Computed values

crystal; system; functional; remark; change in ionization potential relative to the bare film (from the bulk VBM, averaged over both surfaces) [eV]
free-standing (011) slab of polar orthorhombic (Pca21) Hf0.5Zr0.5O2 with 8 cation layers; c as the polar axis, Hf and Zr alternating plane by plane, 37 Å² slab cell with 2 × (F replacing O on its negative face plus F⁻ added on its positive face); one-shot HSE06 on r2SCAN+rVV10 orbitals and geometries; "not checked against measurements; the bare film is only metastable; it may have no barrier to the lower form; only metastable"; -0.17
freestanding (101)-oriented nonpolar Pbcn HfO2 thin film with a thickness of 8 cation layers; reference cell for hkl: 4.9 × 5.7 × 5.2 Å, adsorbate loading per face: 3 H2O per 41 Å²; r2SCAN+rVV10; "not checked against measurements; the bare film is only metastable; sensitive to the arrangement of H"; -0.32
free-standing (100) slab of polar orthorhombic (Pca21) ZrO2 with 6 cation layers; c as the polar axis, uptake of 1 H2O per surface in a 26 Å² cell; r2SCAN+rVV10; "not checked against measurements; the bare film is only metastable; sensitive to the arrangement of H"; -0.61